## Ag₃BiF₇ (space group Cm)
r2SCAN results
hole mass (along b): 30 m_e

## C₁₂H₁₄N₁₀O (space group P1̄)
r²SCAN+rVV10 results
hole mass (at 2° from the normal to the bc plane): 11 m_e
hole mass (at 13° from b): 30 m_e
hole mass (at 17° from the normal to the ab plane): 38 m_e

## BiNaNiO₄ (space group Imma)
r²SCAN+U results
hole mass (along a): 0.79 m_e

## NiPaRbS₃ (space group Cmcm)
r2SCAN results
hole mass (along a): 1.1 m_e
hole mass (along c): 15 m_e

## As₂I₂SeTe (space group Pm)
r²SCAN+rVV10 results
hole mass (along b): 0.57 m_e
hole mass (at 16° from the normal to the bc plane): 0.77 m_e
hole mass (at 16° from c): 2.9 m_e

## NaMnPaN3 (space group C2/m)
r2SCAN results
hole mass (along b): 1.1 m_e
hole mass (at 3° from the normal to the bc plane): 3.3 m_e
hole mass (at 3° from c): 12 m_e

## AuSO4 (space group C2/c)
r2SCAN results
hole mass (at 3° from the normal to the bc plane): 7.4 m_e
hole mass (along b): 9.3 m_e
hole mass (at 3° from c): 14 m_e

## F₂O₄SeSr₂ (space group C2/c)
r2SCAN results
hole mass (along c): 1.6 m_e
hole mass (along b): 2.9 m_e

## GaI2Cl (space group P-1)
r²SCAN+rVV10 results
hole mass (at 12° from the normal to the ab plane): 2.0 m_e
hole mass (at 12° from b): 3.3 m_e
hole mass (at 14° from the normal to the bc plane): 8.9 m_e

## Cu₂F₈Mn (space group I4̄2m)
r²SCAN+U results
hole mass (in the ab plane): 1.2 m_e

## Cs₂EuF₆ (space group P3̄m1)
r2SCAN results
hole mass (in the ab plane): 14 m_e

## Cs₂F₃HMg (space group Immm)
r2SCAN results
hole mass (along b): 1.6 m_e
hole mass (along a): 2.3 m_e
hole mass (along c): 34 m_e

## KCrUO6 (space group P21/c)
r²SCAN+U results
hole mass (along b): 23 m_e

## Fe₂MnO₁₂P₃ (space group Pm)
r²SCAN+U results
hole mass (along b): 0.65 m_e
hole mass (along a): 5.8 m_e

## N₂Se₂Te (space group C2/m)
r²SCAN+rVV10 results
hole mass (along a): 0.54 m_e
hole mass (along b): 0.61 m_e

## K₂Ni₂S₄Zr (space group P1̄)
r2SCAN results
hole mass (at 20° from b): 0.29 m_e
hole mass (at 5° from a): 3.5 m_e
hole mass (normal to the ab plane): 30 m_e

## O₃SrTi (space group Imma)
r2SCAN results
hole mass (along a): 1.6 m_e
hole mass (along c): 1.7 m_e
hole mass (along b): 2.8 m_e

## AcO₆ScW (space group P3̄1c)
r2SCAN results
hole mass (in the ab plane): 1.4 m_e
hole mass (along c): 1.7 m_e

## O₆RhSr₃Tl (space group R3̄c)
r2SCAN results
hole mass (in the ab plane): 6.5 m_e
hole mass (along c): 1.4 m_e

## Ru(CO)6(BF4)2 (space group I4/m)
r²SCAN+rVV10 results
hole mass (in the ab plane): 14 m_e
hole mass (along c): 12 m_e

## O₇P₂Sn (space group P2₁/c)
r2SCAN results
hole mass (at 15° from [101]): 5.6 m_e
hole mass (along b): 7.2 m_e
hole mass (at 12° from [10−1]): 10 m_e

## Mn(HF2)F3 (space group C2/c)
r²SCAN+U+rVV10 results
hole mass (at 10° from the normal to the bc plane): 4.2 m_e
hole mass (along b): 7.1 m_e
hole mass (at 10° from c): 24 m_e

## alpha-BeCl₂ (space group Ibam)
r²SCAN+rVV10 results
hole mass (along a): 2.5 m_e
hole mass (along c): 2.6 m_e
hole mass (along b): 30 m_e

## Na2CS3 (space group C2/c)
r2SCAN results
hole mass (along b): 0.90 m_e
hole mass (along [101]): 1.3 m_e